Simulation summary

Formula & Theory & Result \\
\hline
cyclo[CH2CH2CH2CH2CH] adsorbate on the Al/Cu-terminated (101) surface of the θ phase of CuAl2 & rev-vdW-DF2 & nearest-neighbour C_ads–Al_surf distance 2.03 Å; largest C-C bond length inside the adsorbate 1.55 Å \\
CH2C/Ni2Al3(10-11) (Al-terminated) & rev-vdW-DF2 & nearest-neighbour C_ads–Al_surf distance 2.01 Å; C–C bond length in the adsorbate 1.52 Å; C-H bond length of the adsorbed species 1.10 Å \\